First-principles data

Formula & Symmetry & Case & Method & Remark & Result \\
\hline
Ba$_{4}$Bi$_{3}$FeO$_{12}$ & Im$\bar{3}$m & - & r²SCAN & - & Curie temperature (Tc) 282 K; magnon stiffness 480 meV Å²; exchange stiffness constant 2.5 pJ/m \\
Ca$_{2}$MgMn$_{2}$O$_{8}$·2H$_{2}$O & P$\bar{1}$ & - & r²SCAN + spin-orbit coupling & - & μ$_{orb}$ of Mn (spins ∥ [1 0.20 −0.27]) -0.020 μ_B; μ$_{orb}$ of Mn (spins ∥ [0.65 1 0.94]) -0.018 μ_B \\
Ba$_{8}$RhPt$_{2}$Zn & P2/m & - & r²SCAN & - & magnitude of C$_{Q}$(Zn) 3.13 MHz; position of the highest-frequency peak in the zinc NQR spectrum 0.837 MHz \\
La$_{4}$Co$_{3}$FeO$_{12}$ & P$\bar{1}$ & - & r²SCAN+U & - & calculated E$_{g}$ 1.6 eV \\
Tm6UO12 & R-3 & C on O's site, site 18f at 0.03 0.2 0.89, in the growth that favours it most & r²SCAN with HSE06 band edges & further charges may be stable & formation energy (charge +2, Fermi level at VBM) 0.35 eV \\
Co3S8 & R-3 & - & r²SCAN + spin-orbit coupling & - & magneto-crystalline anisotropy energy density K$_{MCA}$ 0.027 MJ/m³; magnetic anisotropy energy (MAE) 0.0092 meV per magnetic atom \\
TlGaSnSe$_{3}$ & Cmcm & 119Sn Mössbauer spectrum & r²SCAN+rVV10 & - & electric field gradient asymmetry η at the tin nucleus 0.17 \\
Sr$_{2}$Bi$_{2}$O$_{5}$ & P2$_{1}$/m & Sn$_{\mathrm{Bi}}$ defect, at (0.62, 0.25, 0.04), Wyckoff 2e, for the growth condition that minimizes the defect's E$_{f}$ & r²SCAN with HSE06 band edges & - & formation energy (charge +1, Fermi level at VBM) -0.34 eV \\
WMo$_{6}$Cr & P4/mmm & - & r²SCAN + spin-orbit coupling & - & m$_{orb}$(W) for M ∥ c -0.003 μ_B; tungsten orbital moment m$_{orb}$ for S ∥ a -0.008 μ_B \\
CoPO$_{4}$ (cobalt(III) phosphate) & C222$_{1}$ & - & r²SCAN+U & - & Co RMS displacement per axis at 0 K 0.049 angstrom; P RMS displacement per axis at 0 K 0.048 angstrom; O RMS displacement per axis at 0 K 0.069 angstrom \\
TiGeO$_{4}$ & P2$_{1}$/c & T = 300 K & r²SCAN & - & frequency at 50% cumulative lattice thermal conductivity for 100 nm grains 161 cm-1; frequency at 90% cumulative lattice thermal conductivity for 100 nm grains 336 cm-1 \\
FrAuTl2 & Cmcm & - & r²SCAN & - & main component V$_{zz}$ of the EFG tensor at Au 14.6 ×10²¹ V/m²; electric field gradient asymmetry η at the gold nucleus 0.68; magnitude of C$_{Q}$(Au) 193 MHz; position of the highest-frequency peak in the gold NQR spectrum 104 MHz \\
YCoSn & Pnma & - & r²SCAN + spin-orbit coupling & - & magneto-crystalline anisotropy energy density K$_{MCA}$ 0.068 MJ/m³; magnetic anisotropy energy (MAE) 0.027 meV per magnetic atom \\
BaSr$_{3}$Ca$_{3}$ & R$\bar{3}$ & - & r²SCAN & - & free-carrier plasma frequency 0.64 eV; square root of the mean-square Fermi velocity 1.59 ×10⁵ m/s; ρλ 210 ×10⁻¹⁶ Ω m²; min. plasma freq. 0.61 eV; largest intraband plasma frequency 0.70 eV; resistivity × MFP along the best axis 185 ×10⁻¹⁶ Ω m² \\
chlorine in an interstitial site at the interface of a NiSi$_{2}$(111) film on Si(111) with type-A orientation & - & 2D concentration of 0.49×10¹⁴ atoms per cm² & r²SCAN & another sort of site lies lower; an idealized interface; this method failed its lab check & dopant segregation energy (interface minus Si bulk) -0.43 eV; bulk-to-interface segregation energy ΔE$_{seg}$ (NiSi$_{2}$ bulk reference) -3.17 eV \\
Nb$_{9}$O$_{21}$(PO$_{4}$) & I$\bar{4}$ & Hf$_{\mathrm{Nb}}$ defect, 8g (0.11, 0.22, -0.01), in the defect's most favourable growth limit & r²SCAN with HSE06 band edges & By its imaginary polar vibration the perfect crystal would distort at 0 K, and these numbers are for the undistorted form & formation energy (charge -1, Fermi level at VBM) 2.81 eV \\
fcc Ni(111)/rhombohedral GeSb$_{2}$Te$_{4}$(0001) stack & - & - & r²SCAN+rVV10 with HSE06 band edges & this method failed a lab check: a barrier's change between two metals on one substrate & electron Schottky barrier -0.05 eV; hole Schottky barrier 0.18 eV \\
CuSi$_{2}$P$_{3}$ & Imm2 & - & r²SCAN & - & Cu RMS displacement per axis at 0 K 0.045 angstrom; Si RMS displacement per axis at 0 K 0.048 angstrom; P RMS displacement per axis at 0 K 0.047 angstrom \\
Ba$_{2}$Ag$_{4}$Ga$_{3}$Ge & P$\bar{4}$m2 & - & r²SCAN & - & elastic modulus c$_{12}$ 23.7 GPa; elastic modulus c$_{44}$ 13.4 GPa \\
PdRhO$_{3}$ & Cmmm & - & r²SCAN & - & average spin moment per Rh atom including induced moments 1.06 μ_B \\
K$_{3}$Na$_{2}$BiF$_{9}$ & P$\bar{3}$m1 & - & r²SCAN & - & distance to the convex hull 82 meV atom⁻¹; cohesive energy (E$_{coh}$) 3.70 eV per atom; D$_{calc}$ 3.54 g cm⁻³; formation energy with SOC -2.674 eV per atom \\
Zr$_{3}$Ir$_{2}$AuAl$_{3}$ & P$\bar{6}$2m & - & r²SCAN & - & magnitude of C$_{Q}$(Ir) 909 MHz; position of the highest-frequency peak in the iridium NQR spectrum 455 MHz; main component V$_{zz}$ of the EFG tensor at Au 24.7 ×10²¹ V/m²; electric field gradient asymmetry η at the gold nucleus 0.00; magnitude of C$_{Q}$(Au) 326 MHz; position of the highest-frequency peak in the gold NQR spectrum 163 MHz \\
Ba$_{2}$LaSbO$_{6}$ & R$\bar{3}$ & Ba$_{\mathrm{La}}$ defect, defect formation energy minimized over growth conditions & r²SCAN with HSE06 band edges & - & formation energy (charge 0, Fermi level at VBM) 1.12 eV; formation energy (charge -1, Fermi level at VBM) 2.21 eV \\
Ti$_{2}$SnO$_{6}$ & P$\bar{3}$1m & Al$_{\mathrm{Ti}}$ defect, defect formation energy minimized over growth conditions & r²SCAN with HSE06 band edges & further charges may be stable & formation energy (charge +1, Fermi level at VBM) 2.61 eV \\